Calculated properties

| formula | space group | system | theory | remark | result |
|---|---|---|---|---|---|
| TaN | P$\bar{6}$m2, hexagonal | Ge diffusion by exchange with a vacancy, replacing nitrogen, with a nitrogen-site vacancy as its partner | optB86b-vdW on r²SCAN geometries | not checked against measurements; activation energies built on it missed their lab check | in-plane migration barrier, (001) plane 4.30 eV; upper-bound activation energy for migration in three dimensions 7.38 eV; E$_{saddle}$,max (solute hops) − E$_{min}$ (solute–vacancy pair) 3.55 eV |
| Ti$_{2}$AlC | P6$_{3}$/mmc, hexagonal | Cr diffusion by exchange with a vacancy, replacing aluminum, with an aluminum-site vacancy as its partner | optB86b-vdW on r²SCAN geometries | not checked against measurements; activation energies built on it missed their lab check | in-plane migration barrier, (001) plane 0.79 eV; E$_{saddle}$,max (solute hops) − E$_{min}$ (solute–vacancy pair) 0.53 eV |
| body-centered cubic W | - | diffusion of W-site Au via W vacancies, path: the lowest for long-range travel | DFT-r2SCAN | - | activation energy for migration 2.01 eV |
| MoC | P-6m2 | Be migration by the vacancy mechanism, on Mo's site, paired with a vacancy of Mo | DFT-r2SCAN | not checked against measurements; activation energies built on it missed their lab check | in-plane migration barrier, (001) plane 2.53 eV; upper-bound activation energy for migration in three dimensions 3.42 eV; E$_{saddle}$,max (solute hops) − E$_{min}$ (solute–vacancy pair) 0.35 eV |
| ScAl | Pm$\bar{3}$m, cubic | K diffusion by exchange with a vacancy, replacing aluminum, with an aluminum-site vacancy as its partner | optB86b-vdW on r²SCAN geometries | not checked against measurements; the whole cell distorts, so it may depend on the cell's size; activation energies built on it missed their lab check | 3D migration barrier 2.57 eV; E$_{saddle}$,max (solute hops) − E$_{min}$ (solute–vacancy pair) 2.57 eV |
| diffusion of the interstitial H along the Σ5 (210)[001] symmetric tilt grain boundary in diamond-cubic Si | - | defect charge 0 | DFT-r2SCAN | not checked against measurements; a filled level lies in the conduction band, so the defect's own charge may not be the cell's | migration barrier along [1$\bar{2}$0] 0.67 eV; migration barrier along the easiest direction, referenced to bulk -0.01 eV; migration barrier in the easiest direction minus the bulk's, plus the segregation energy -0.42 eV |
| B1 TaC | - | diffusion of Ta-site Au via Ta vacancies, path: the lowest for long-range travel | DFT-r2SCAN | not checked against measurements | activation energy for migration 4.22 eV |
| ZrSi$_{2}$ | Cmcm, orthorhombic | interstitial Li diffusion, axis convention c < a < b | PBEsol on r²SCAN geometries | not checked against measurements | in-plane migration barrier, (010) plane 2.03 eV; upper-bound activation energy for migration in three dimensions 3.85 eV; highest saddle-point energy along the Li diffusion path relative to bulk Li 2.94 eV |
| NbB$_{2}$ | P6/mmm, hexagonal | Pd diffusion by exchange with a vacancy, replacing niobium, with a niobium-site vacancy as its partner | RPBE on r²SCAN geometries | not checked against measurements; an upper bound; activation energies built on it missed their lab check | in-plane migration barrier, (001) plane 4.83 eV; upper-bound activation energy for migration in three dimensions 7.53 eV; E$_{saddle}$,max (solute hops) − E$_{min}$ (solute–vacancy pair) 0.64 eV |
| zinc-blende InP | - | interstitial Ar diffusion, path: the lowest for long-range travel, charge 0 | DFT-HSE06 | - | activation energy for migration 1.02 eV |
| TiSi | Pnma | Os migration by the interstitial mechanism, axes b < c < a | RPBE on r²SCAN geometries | not checked against measurements | migration energy along [010] 1.39 eV; 3D migration barrier 1.60 eV; highest saddle-point energy along the Os diffusion path relative to bulk Os 5.36 eV |
| bixbyite Y$_{2}$O$_{3}$ | - | interstitial Pt diffusion, path: the lowest for long-range travel, charge 0 | DFT-r2SCAN | not checked against measurements | activation energy for migration 1.49 eV; migration volume ΔV$_{m}$ = ∂E$_{m}$/∂P -8.2 Å³; dE_m/dε for in-plane biaxial strain, (001) plane (ε > 0 in tension, min. over orientations) 6 meV/%; highest slope of migration energy vs. tensile biaxial strain in the (001) plane among hop orientations 142 meV/%; minimum strain derivative of the migration barrier over orientations, uniaxial stress along [110] (tensile strain positive) -78 meV/%; max. dE_m/dε over orientations (uniaxial stress ∥ [110], tensile ε > 0) 142 meV/% |
| RhAl | Pm$\bar{3}$m, cubic | Zr diffusion by exchange with a vacancy, replacing rhodium, with a rhodium-site vacancy as its partner | optB86b-vdW on r²SCAN geometries | not checked against measurements; an upper bound; activation energies built on it missed their lab check | 3D migration barrier 3.56 eV; E$_{saddle}$,max (solute hops) − E$_{min}$ (solute–vacancy pair) 2.00 eV |
| diffusion of the pair of substitutional Cu and a vacancy on Ni sites along the Σ9 (221)[1-10] symmetric tilt grain boundary in CsCl-type NiAl | - | - | RPBE | not checked against measurements; a path might leave an antisite behind; a lower path may exist | migration barrier along [11$\bar{4}$] 2.44 eV; migration barrier along the easiest direction, referenced to bulk -0.51 eV; migration barrier in the easiest direction minus the bulk's, plus the segregation energy -1.04 eV |
| Ta$_{2}$N | P$\bar{3}$1m, trigonal | interstitial Fe diffusion | DFT-r2SCAN | not checked against measurements | in-plane migration barrier, (001) plane 1.45 eV; upper-bound activation energy for migration in three dimensions 2.03 eV; highest saddle-point energy along the Fe diffusion path relative to bulk Fe 6.31 eV |
| ZrC | Fm$\bar{3}$m, cubic | Sb diffusion by exchange with a vacancy, replacing carbon, with a carbon-site vacancy as its partner | DFT-r2SCAN | not checked against measurements; activation energies built on it missed their lab check | 3D migration barrier 3.49 eV; E$_{saddle}$,max (solute hops) − E$_{min}$ (solute–vacancy pair) 3.06 eV |
| Ti$_{2}$N | P4$_{2}$/mnm, tetragonal | Zn diffusion by exchange with a vacancy, replacing titanium, with a titanium-site vacancy as its partner | RPBE on r²SCAN geometries | not checked against measurements; activation energies built on it missed their lab check | migration energy along [001] 2.08 eV; upper-bound activation energy for migration in three dimensions 2.08 eV |
| Mo$_{3}$Al | Pm$\bar{3}$n, cubic | Ca diffusion by exchange with a vacancy, replacing molybdenum, with a molybdenum-site vacancy as its partner | DFT-r2SCAN | not checked against measurements; an upper bound; activation energies built on it missed their lab check | migration energy along [010] 4.55 eV; upper-bound activation energy for migration in three dimensions 4.79 eV; E$_{saddle}$,max (solute hops) − E$_{min}$ (solute–vacancy pair) 2.56 eV |
| MoN | Pnma, orthorhombic | Zn diffusion by exchange with a vacancy, on the Mo site, paired with a V_Mo, axes b < c < a | optB86b-vdW on r²SCAN geometries | not checked against measurements; the perfect host can distort, which makes this less sure; a structure wasn't relaxed in its final electronic state; activation energies built on it missed their lab check | migration energy along [010] 3.21 eV; upper bound on the migration barrier within the (100) plane 3.25 eV; upper-bound activation energy for migration in three dimensions 3.62 eV; E$_{saddle}$,max (solute hops) − E$_{min}$ (solute–vacancy pair) 0.22 eV |
| diffusion of the pair of substitutional Zn and a vacancy on Al sites along the Σ3 (112)[1-10] symmetric tilt grain boundary in L12 Al3Sc | - | - | DFT-r2SCAN | not checked against measurements | migration barrier along [1$\bar{1}$0] 1.19 eV; migration barrier along [11$\bar{1}$] 1.17 eV; migration barrier along the easiest direction, referenced to bulk 0.09 eV; migration barrier in the easiest direction minus the bulk's, plus the segregation energy -0.35 eV |
| Ni2Si | Pnma | Cu migration by the vacancy mechanism, on Ni's site, paired with a vacancy of Ni, axes b < a < c | DFT-r2SCAN | not checked against measurements; activation energies built on it missed their lab check | migration energy along [010] 1.21 eV; upper bound on the migration barrier within the (100) plane 1.32 eV; upper-bound activation energy for migration in three dimensions 1.46 eV; E$_{saddle}$,max (solute hops) − E$_{min}$ (solute–vacancy pair) 1.21 eV |
| diffusion of the pair of substitutional S and a vacancy on Si sites along the (113) twin boundary in C54 TiSi2 | - | with a the shortest axis and c the longest | DFT-PBEsol | not checked against measurements | migration barrier along [1$\bar{1}$0] 1.45 eV; in-plane hopping barrier perpendicular to [1$\bar{1}$0] 1.68 eV; migration barrier along the easiest direction, referenced to bulk 0.46 eV; migration barrier in the easiest direction minus the bulk's, plus the segregation energy -1.37 eV |
| diffusion of the pair of substitutional Cl and a vacancy on Ni sites along the coincidence interface of NiAl(110) with O-terminated α-quartz SiO2(0001) | - | matched at 15:8 surface cells, rotated by 30°, SiO2 strained by 2.9% and 0.8% | DFT-PBEsol | the same calculation in r2SCAN missed its lab check; an idealized interface; a lower path may exist | migration barrier along [001] 2.84 eV; migration barrier along the easiest direction, referenced to bulk 0.05 eV; migration barrier in the easiest direction minus the bulk's, plus the segregation energy -5.21 eV |
| TaSi$_{2}$ | P6$_{2}$22, hexagonal | Bi diffusion by exchange with a vacancy, replacing silicon, with a silicon-site vacancy as its partner | DFT-r2SCAN | not checked against measurements; activation energies built on it missed their lab check | migration energy along [001] 1.48 eV; upper-bound activation energy for migration in three dimensions 1.55 eV; E$_{saddle}$,max (solute hops) − E$_{min}$ (solute–vacancy pair) 0.63 eV |
| AuAl$_{2}$ | Fm$\bar{3}$m, cubic | Si diffusion by exchange with a vacancy, replacing aluminum, with an aluminum-site vacancy as its partner | DFT-r2SCAN | not checked against measurements; activation energies built on it missed their lab check | 3D migration barrier 1.34 eV; E$_{saddle}$,max (solute hops) − E$_{min}$ (solute–vacancy pair) 1.34 eV |
| diffusion of the interstitial H along the Σ5 (310)[001] symmetric tilt grain boundary in fluorite CoSi2 | - | - | DFT-PBEsol | not checked against measurements | migration barrier along [001] 0.79 eV; migration barrier along [1$\bar{3}$0] 1.11 eV; migration barrier along the easiest direction, referenced to bulk 0.48 eV; migration barrier in the easiest direction minus the bulk's, plus the segregation energy -0.28 eV |
| diffusion of the pair of substitutional Cl and a vacancy on Ni sites along the (101) twin boundary in MnP-type NiSi | - | - | DFT-PBEsol | not checked against measurements; a lower path may exist | migration barrier along [$\bar{1}$01] 2.34 eV |
| Ta$_{2}$AlC | P6$_{3}$/mmc, hexagonal | interstitial Nb diffusion | optB86b-vdW on r²SCAN geometries | not checked against measurements | in-plane migration barrier, (001) plane 1.18 eV; upper-bound activation energy for migration in three dimensions 6.59 eV; highest saddle-point energy along the Nb diffusion path relative to bulk Nb 3.95 eV |
| OsAl | Pm$\bar{3}$m, cubic | Ir diffusion by exchange with a vacancy, replacing osmium, with an osmium-site vacancy as its partner | RPBE on r²SCAN geometries | not checked against measurements; an upper bound; activation energies built on it missed their lab check | 3D migration barrier 2.85 eV; E$_{saddle}$,max (solute hops) − E$_{min}$ (solute–vacancy pair) 2.74 eV |
| Ti$_{2}$AlN | P6$_{3}$/mmc, hexagonal | interstitial In diffusion | optB86b-vdW on r²SCAN geometries | not checked against measurements | in-plane migration barrier, (001) plane 0.90 eV; upper-bound activation energy for migration in three dimensions 11.85 eV; highest saddle-point energy along the In diffusion path relative to bulk In 3.45 eV |
| VN | P$\bar{6}$m2, hexagonal | Ga diffusion by exchange with a vacancy, occupying the V lattice site, associated with a missing V atom | DFT-r2SCAN | not checked against measurements; a structure wasn't relaxed in its final electronic state; activation energies built on it missed their lab check | in-plane migration barrier, (001) plane 2.55 eV; upper-bound activation energy for migration in three dimensions 3.04 eV; E$_{saddle}$,max (solute hops) − E$_{min}$ (solute–vacancy pair) 0.92 eV |
| Ni$_{3}$Si | Pm$\bar{3}$m, cubic | interstitial Ir diffusion | RPBE on r²SCAN geometries | not checked against measurements | in-plane migration barrier, (100) plane 1.07 eV; 3D migration barrier 1.26 eV; highest saddle-point energy along the Ir diffusion path relative to bulk Ir 4.50 eV |